Simulation summary

[a dielectric-dependent hybrid + SOC] SrSnxTi1−xO3 (x = 0.25)/YxBi1−xScO3 (x = 0.5) heterojunction (substrate: SrTiO3(001)) (remark: this method failed a lab check: barrier for electrons): conduction band discontinuity ΔE_c (positive if higher in Y0.5Bi0.5ScO3) = 1.43 eV
[a dielectric-dependent hybrid + SOC] BaxPb1−xHfO3 (x = 0.5)/Ba0.5Pb0.5Hf0.5Ti0.5O3 heterojunction (substrate: BaHf0.25Ti0.75O3(001)) (remark: this method failed a lab check: barrier for electrons): conduction band discontinuity ΔE_c (positive if higher in Ba0.5Pb0.5Hf0.5Ti0.5O3) = -0.366 eV
[a dielectric-dependent hybrid + SOC] β-AlxIn1−xGaO3 (x = 0.75)/β-AlxIn1−xGaO3 (x = 0.5) heterojunction (substrate: β-AlIn0.5Ga0.5O3(−201)): conduction band discontinuity ΔE_c (positive if higher in β-Al0.5In0.5GaO3) = -0.324 eV, computed energy gap of β-Al0.75In0.25GaO3 = 5.38 eV, computed energy gap of β-Al0.5In0.5GaO3 = 4.76 eV
[HSE06 + SOC] AlxGa1−xAs (x = 0.5)/GaAs1−xSbx (x = 0.1875) heterojunction (substrate: GaAs(001)): conduction band discontinuity ΔE_c (positive if higher in GaAs0.8125Sb0.1875) = -0.370 eV, valence band discontinuity ΔE_v (positive if higher in Al0.5Ga0.5As) = -0.597 eV, computed energy gap of Al0.5Ga0.5As = 1.96 eV, computed energy gap of GaAs0.8125Sb0.1875 = 0.989 eV
[HSE06 + SOC] InxAl1−xSb (x = 0.8125)/InxAl1−xSb (x = 0.875) heterojunction (substrate: InSb(001)): conduction band discontinuity ΔE_c (positive if higher in In0.875Al0.125Sb) = -0.0571 eV, valence band discontinuity ΔE_v (positive if higher in In0.8125Al0.1875Sb) = -0.0174 eV, computed energy gap of In0.8125Al0.1875Sb = 0.309 eV, computed energy gap of In0.875Al0.125Sb = 0.234 eV
[a dielectric-dependent hybrid + SOC] β-AlGaO3/β-(AlxGa1−x)2O3 (x = 0.75) heterojunction (substrate: β-AlGaO3(−201)): conduction band discontinuity ΔE_c (positive if higher in β-Al1.5Ga0.5O3) = 0.396 eV, computed energy gap of β-AlGaO3 = 6.33 eV, computed energy gap of β-Al1.5Ga0.5O3 = 6.93 eV
[HSE06 + SOC] GaAs1−xSbx (x = 0.75)/In0.1875Al0.25Ga0.5625As0.5Sb0.5 heterojunction (substrate: InP(001)): conduction band discontinuity ΔE_c (positive if higher in In0.1875Al0.25Ga0.5625As0.5Sb0.5) = -0.00208 eV, valence band discontinuity ΔE_v (positive if higher in GaAs0.25Sb0.75) = 0.289 eV, computed energy gap of GaAs0.25Sb0.75 = 0.634 eV, computed energy gap of In0.1875Al0.25Ga0.5625As0.5Sb0.5 = 0.921 eV
[HSE06 + SOC] AlxGa1−xN (x = 0.6875)/GaN heterojunction (substrate: GaN(0001)): conduction band discontinuity ΔE_c (positive if higher in GaN) = -0.814 eV, computed energy gap of Al0.6875Ga0.3125N = 4.45 eV, computed energy gap of GaN = 3.22 eV
[a dielectric-dependent hybrid + SOC] SrSnO3/PbHfO3 heterojunction (substrate: PbHfO3(001)) (remark: this method failed a lab check: barrier for electrons): conduction band discontinuity ΔE_c (positive if higher in PbHfO3) = 0.819 eV
[HSE06 + SOC] InxAl1−xAs (x = 0.4375)/GaAs1−xSbx (x = 0.5) heterojunction (substrate: InP(001)): conduction band discontinuity ΔE_c (positive if higher in GaAs0.5Sb0.5) = -0.0988 eV, valence band discontinuity ΔE_v (positive if higher in In0.4375Al0.5625As) = -0.688 eV, computed energy gap of In0.4375Al0.5625As = 1.53 eV, computed energy gap of GaAs0.5Sb0.5 = 0.741 eV
[HSE06 + SOC] Al0.75Ga0.25As0.25Sb0.75/AlSb heterojunction (substrate: InAs0.6875P0.3125(001)): conduction band discontinuity ΔE_c (positive if higher in AlSb) = -0.0677 eV, valence band discontinuity ΔE_v (positive if higher in Al0.75Ga0.25As0.25Sb0.75) = -0.0400 eV, computed energy gap of Al0.75Ga0.25As0.25Sb0.75 = 1.42 eV, computed energy gap of AlSb = 1.32 eV
[HSE06 + SOC] InxGa1−xP (x = 0.125)/Al0.1875Ga0.8125As0.625P0.375 heterojunction (substrate: GaP(110)): conduction band discontinuity ΔE_c (positive if higher in Al0.1875Ga0.8125As0.625P0.375) = -0.179 eV, valence band discontinuity ΔE_v (positive if higher in In0.125Ga0.875P) = -0.320 eV, computed energy gap of In0.125Ga0.875P = 2.03 eV, computed energy gap of Al0.1875Ga0.8125As0.625P0.375 = 1.53 eV